Calculated properties

* ordered Hg0.5Zn0.5SnO2 (P4/nmm, No. 129): rVV10 computed band gap 0.0 eV
* TaReSe3Te (P3m1): r²SCAN+rVV10 (remark: doubtful: it includes the strain energy of another functional's geometry) formation energy from the elements -0.5 eV/atom